First-principles data

Task: estimate the HSE06 on r2SCAN geometries result for a Ga atom (bonded to 5 O; 3.05 Å from the defect) at interstitial H (charge -1; as H on metal; nearest metals Zn at 1.6 Å, Ga at 1.9 Å, Ga at 2.9 Å, Ga at 2.9 Å and Ga at 3.0 Å) in a-Ga-Zn-O (cation ratio Ga:Zn = 2:1) (remark: such values missed their lab check; a learned potential made the glass; usually not the lowest form at this charge).
Answer: gallium-71 quadrupolar coupling C_Q -5.6 MHz

Task: estimate the ωB97X-D3(BJ) result for the gas-phase protolysis Mo((CH3)3CN)2(N(CH3)2)2 + CH3CH(CH3)OH → Mo(CH3CH(CH3)O)((CH3)3CN)2(N(CH3)2) + HN(CH3)2.
Answer: change in entropy from reactants to products at 298 K and 1 bar -26.0 J/(mol K) and ΔZPE of reaction 4.1 kJ mol⁻¹